{"formula": "β-trigermanium tetranitride", "sg": "P63/m, #176", "case": "+2.4% uniaxial strain along [0001]", "xc": "DFT-PBEsol", "electron effective mass [m_e]": 0.22}
{"formula": "monoclinic Ge4SSe2Te", "sg": "Pm, #6", "xc": "LDA+SOC", "remark": "doubtful", "electron effective mass [m_e]": 0.24}
{"formula": "trigonal InGa3S4", "sg": "P3m1, #156", "case": "+2% biaxial strain in the (0001) plane, other dimensions held", "xc": "r2SCAN+rVV10", "electron effective mass [m_e]": 0.20}
{"formula": "CdZnMo2O8", "sg": "P2", "case": "+1.6% biaxial strain in the (100) plane, other dimensions held", "xc": "DFT-PBE", "electron effective mass [m_e]": 1.56}
{"formula": "rhombohedral HfSn3S8", "sg": "R-3m, #166", "case": "-1.5% uniaxial strain along [1-100], other dimensions held", "xc": "DFT-PBE", "electron effective mass [m_e]": 0.41}
{"formula": "In2GaAlO6", "sg": "P-6m2", "case": "-1.5% biaxial strain in the (0001) plane", "xc": "DFT-PBEsol", "electron effective mass [m_e]": 0.24}
{"formula": "tetragonal GeSiC2", "sg": "P-4m2, #115", "xc": "DFT (LDA)", "electron effective mass [m_e]": 0.30}
{"formula": "monoclinic KO3Cl", "xc": "PBEsol+D3(BJ)", "electron effective mass [m_e]": 1.99}
{"formula": "monoclinic Mg5ZnO6", "sg": "C2/m, #12", "case": "-3.6% uniaxial strain along [100]", "xc": "GLLB-SC", "electron effective mass [m_e]": 0.42}
{"formula": "monoclinic WMoO6", "sg": "P21/m, #11", "case": "-2.4% uniaxial strain along [010]", "xc": "rev-vdW-DF2", "electron effective mass [m_e]": 0.61}
{"formula": "rhombohedral ScBi2FeO6", "sg": "R3, #146", "xc": "DFT-PBE", "remark": "doubtful", "electron effective mass [m_e]": 3.59}
{"formula": "polar orthorhombic hafnium(IV) oxide", "sg": "Pca21, #29", "case": "at 10 GPa", "xc": "DFT (r2SCAN)", "electron effective mass [m_e]": 1.68}
{"formula": "hexagonal SiP2O7 (silicon diphosphate)", "sg": "P63/m, #176", "case": "+1% biaxial strain in the (0001) plane", "xc": "DFT-PBEsol", "electron effective mass [m_e]": 0.54}
{"formula": "rhombohedral PbCdSSe", "sg": "R3m, #160", "case": "at 4 GPa", "xc": "r2SCAN+D3(BJ)", "electron effective mass [m_e]": 0.22}
{"formula": "tetragonal Al4PAs3", "sg": "I-42m, #121", "xc": "mBJ", "electron effective mass [m_e]": 0.35}
{"formula": "trigonal W4SSe7", "sg": "P3m1, #156", "case": "+1.6% biaxial strain in the (0001) plane", "xc": "DFT (LDA)", "electron effective mass [m_e]": 0.47}